Simulation summary

| formula | space group | method | result |
|---|---|---|---|
| LaAu₄Ag₂ | I4/mmm, No. 139 | GGA-PBEsol | elastic stiffness constant C33 197.6 GPa; elastic stiffness constant C44 20.70 GPa; νH 0.390; longitudinal sound speed in the polycrystalline material 3.358 km s⁻¹; polycrystalline transverse sound velocity 1.428 km s⁻¹; θD from elastic constants 178.6 K |
| V₄MgC₂Sb | P6̄m2, No. 187 | HISS+SOC | electronic density of states near the Fermi level (within about 0.2 eV) 0.444 states/eV per atom |
| CsKRb₃F₅ | Cm, No. 8 | r2SCAN meta-GGA | mean Rb–neighbor distance (6 nearest neighbors) 2.825 Å; mean K–neighbor distance (6 nearest neighbors) 2.731 Å |
| Sr2BiNbO6 | R-3 | MACE-MPA-0 (machine-learned potential) | G_VRH 43.47 GPa; modulus of elasticity (Hill average) 116.4 GPa; elastic stiffness constant C11 210.4 GPa; elastic stiffness constant C12 109.3 GPa; elastic stiffness constant C13 75.80 GPa; elastic stiffness constant C33 161.1 GPa |